DFT results

Within TASK on r²SCAN geometries, AlSb (F-43m) with Ge on 6.25% of the Al sites (1.1×10²¹ cm⁻³) (periodic array of neutral dopants, at the undoped r2SCAN+rVV10 lattice, no spin-orbit coupling) (remark: not checked against measurements) is found to have a share of the conduction band edge on Ge of 6.9 % and a spin splitting of the conduction band edge (minority minus majority) of 0.060 eV.
Within r²SCAN, InAlP2:Ge (P-4m2, 12.5% of In sites, [Ge] = 1.4×10²¹ cm⁻³) (ordered alloy phase, periodic dopants in the neutral charge state, undoped r2SCAN lattice vectors, spin-orbit effects omitted) (remark: not checked against measurements) is found to have a share of the conduction band edge on Ge of 9.1 % and a spin splitting of the conduction band edge (minority minus majority) of 0.036 eV.
germanium-doped AlAs (F-43m) with a dopant concentration of 6.8×10²⁰ atoms/cm³ (3.12% of the arsenic replaced) (without spin-orbit coupling, periodic arrangement of neutral dopant atoms, undoped bulk r2SCAN cell dimensions) was studied in LAK on r²SCAN geometries (remark: not checked against measurements), where its share of the conduction band edge on Ge equals 1.0 % and its spin splitting of the conduction band edge (minority minus majority) equals 0.000 eV.